Computed values

Formula	Space group	System	Method	Remark	Result	expt.
SnGeSSe	-	two-dimensional structure	DFT-PBE	-	formation energy from the elements -0.32 eV atom⁻¹	-
rutile MnF₂	-	Cr incorporated on the Mn sublattice (CrMn), 1 in 8	DFT-PBEsol	-	a-axis lattice constant 4.824 Å; lattice constant c 3.302 Å; average distance from the dopant site to its 6 nearest neighbors 2.111 Å; per-atom volume change ΔV/V0 -0.423 %	-
Sr₂Pd₃AuGe₄	No. 21	-	PET-MAD-S 1.6 (machine-learned potential)	-	average volume per atom 20.2 Å³ per atom	-
WGe	P213	-	DFT-r2SCAN	-	a-axis lattice constant 4.971 Å	-
Na₃Sn	No. 139	In incorporated on the Sn sublattice (InSn), 1 in 8	PET-OMat-S (machine-learned potential)	-	energy of substitution 0.37 eV	-
NbTiO₄	No. 8	-	DFT-PBEsol	doubtful	density of states N(E) averaged over approximately EF ± 0.4 eV 0.372 states/eV per atom	-
MoSi7C8	R3m	N substituting for C (site 5 of 8), 12.5% N	DFT-PBEsol	-	density of states N(E) averaged over approximately EF ± 0.4 eV 0.218 states/eV per atom	-
ZrHfO4	P21/m	(010) surface, 6.9 Å film	DFT-PBE	doubtful: it includes the strain energy of another functional's geometry	surface energy per unit area 1.16 J m-2	-
WS₂	No. 194	two-dimensional structure, 1 layer	PBE+D3(BJ)	-	cleavage energy Ecl 0.56 J m-2	-
IrCu2Al3	Cmmm	(010) surface, 18.8 Å film	DFT-r2SCAN	doubtful: it includes the strain energy of another functional's geometry	surface energy per unit area 1.36 J m-2	-
OsSbSe(0 1 0) slab	No. 14	12.6 Å film	PBE0@PBE	-	VBM depth below vacuum 5.34 eV	-
CaHgP	No. 189	-	revPBE	-	density of states N(E) averaged over approximately EF ± 0.4 eV 0.380 states/eV per atom	-
FeB-type YNi(0 1 0) slab	-	6.1 Å film	DFT-PBEsol	-	density of states N(E) averaged over approximately EF ± 0.2 eV 0.670 states/eV per atom	-
ordered Hf₀.₂₅Zr₀.₇₅O₂(0 1 0) slab	No. 71	6.9 Å film	DFT-PBEsol	doubtful: it includes the strain energy of another functional's geometry	surface energy per unit area 0.84 J m-2	-
Al₅P₂As₂Sb(0 1 0) slab	No. 44	6.0 Å film	DFT-r2SCAN	-	surface energy per unit area 0.90 J m-2	-
Sb₂Te₃	No. 166	two-dimensional structure, 2 layers	DFT-PBE	-	computed minimum vertical band gap 0.427 eV	-
AlBP₂(11-20) slab	No. 156	10.5 Å film	DFT-PBEsol	-	VBM depth below vacuum 4.81 eV	-
LiAl	R-3m	Hg substituting for Al, under +2% of biaxial strain in the (111) plane, 1 in 16	DFT-PBEsol	-	density of states N(E) averaged over approximately EF ± 0.4 eV 0.152 states/eV per atom	-
YTaO₄(0 0 1) slab	No. 4	16.1 Å film	DFT-PBE	-	VBM depth below vacuum 3.56 eV	-
OsRuB₄(1 1 0) slab	No. 25	7.3 Å film	DFT-PBEsol	-	mean nearest-neighbour distance 1.890 Å; z_max − z_min of the slab's atomic positions 5.615 Å; minimum distance between any two atoms 1.746 Å	-
ZrNbB₄	No. 71	-	PET-OMat-S (machine-learned potential)	-	transverse wave speed cT in a polycrystalline solid 5.834 km/s; Debye temperature from elastic constants 892.8 K	-
Ti2CN	P4/mmm	(110) surface, 6.4 Å film	DFT-PBEsol	-	work function Φ 3.57 eV	-
Mo3S4Se2	-	Cl substituting for S (site 3 of 4) in a sheet, 1 in 12	DFT-PBE	doubtful	electron affinity (EA) 3.92 eV	-
BiSi2NbO8	I-4m2	N substituting for O (2-fold site), 1 in 24	DFT-PBE	doubtful: it includes the strain energy of another functional's geometry	energy of substitution 4.06 eV	-
Bi₃SbTe₆	-	neutral Te-site vacancy (VTe) (site 1 of 6) in a sheet, 20-atom cell, from the pure elements	PET-OMat-S (machine-learned potential)	-	E_f 1.38 eV	-
Mo4S5SeTe2	P3m1	Bi substituting for Mo (site 3 of 4), 25% Bi	PBE+D3(BJ)	-	a-axis lattice constant 3.366 Å; lattice constant c 25.27 Å; average distance from the dopant site to its 6 nearest neighbors 2.709 Å; per-atom volume change ΔV/V0 8.318 %	-
Al₃As₂Sb(11-20) slab	No. 156	4.1 Å film	DFT-PBEsol	-	VBM depth below vacuum 5.48 eV	-
orthorhombic GeS	-	two-dimensional structure, 2 layers	rev-vdW-DF2	-	mean nearest-neighbour distance 2.434 Å; separation of the outermost nuclei along the surface normal 7.902 Å; mean spacing of neighbouring layers 5.285 Å	-
GeSb₂Te₄	-	neutral Sb-site vacancy (VSb) (site 2 of 2) in a sheet, 28-atom cell	DFT-PBE	doubtful: the moment doesn't fit the electron count, so bands are partly filled on this k-mesh	net spin magnetisation per cell 0.774 μ_B; highest spin magnetic moment among all atomic sites 0.128 μ_B	-
CuSn₅O₆	No. 99	-	rev-vdW-DF2	-	a-axis lattice constant 3.843 Å; lattice constant c 13.89 Å	-
L10 NiPt	-	-	LDA (VWN)	-	computed energy band gap 0.00 eV	Pt0.5Ni0.5 (alloy, disordered fcc, Fm-3m): band gap 0 eV (a metal, no gap)
Sb₂SeTe₂	-	P incorporated on the Se sublattice (PSe) in a sheet, 1 in 7	MS2	doubtful	work function Φ 5.04 eV	-